We ran r²SCAN on C40 CrSi₂ ([0001] axis strained uniaxially by -1%) and found that its lowest ω_opt(Γ) (< 0 if imaginary) is 210.5 1/cm. When AuHg₂GaTe₄ in I-4 is calculated with PBEsol, the lowest ω_opt(Γ) (< 0 if imaginary) is 21.65 1/cm. We ran r²SCAN+D3(BJ) on C₁₀H₄Br₄N₂ in Cc (pressure: 4 GPa) and found that its lowest ω_opt(Γ) (< 0 if imaginary) is 48.47 1/cm. When Pd₃NiZn₂ in P4/mmm is calculated with PBEsol, the lowest ω_opt(Γ) (< 0 if imaginary) is 102.0 1/cm. We ran SevenNet-l3i5 (machine-learned potential) on WFe₂Pt in I-4m2 and found that its lowest ω_opt(Γ) (< 0 if imaginary) is -134.8 1/cm. When Ba₄Ni in Pm-3m is calculated with MACE-MPA-0 (machine-learned potential), the lowest ω_opt(Γ) (< 0 if imaginary) is 33.20 1/cm. We ran PBEsol on In₅P₂As₂Sb in C2 and found that its lowest ω_opt(Γ) (< 0 if imaginary) is 54.86 1/cm. We ran SevenNet-l3i5 (machine-learned potential) on AgIn₃P₂Te₂ in P-4m2 and found that its lowest ω_opt(Γ) (< 0 if imaginary) is 28.71 1/cm.